First-principles data

Within PET-MAD-S 1.6+D3(BJ) (machine-learned potential), orthorhombic Rb2NaAgTiSe4 in C222, #21 (remark: doubtful: the cell and its end members may not have kept one structure) is found to have a ΔH_mix relative to Rb2Ag2TiSe4 (C222) and Rb2Na2TiSe4 (C222) of -7.778 meV/atom.